First-principles data

CuPtCo$_{2}$O$_{4}$ (space group No. 10) / RPA@r2SCAN / enthalpy of mixing ΔH$_{mix}$ from the R$\bar{3}$m end members PtCoO$_{2}$ and CuCoO$_{2}$: 37.57 meV per atom
CuCoCr$_{4}$S$_{8}$ (space group No. 216), neutral $\mathrm{H_{i}}$, supercell of 28 atoms / HISS / total magnetic moment per cell: 27 μ_B / highest spin moment of any atom: 3.025 μ_B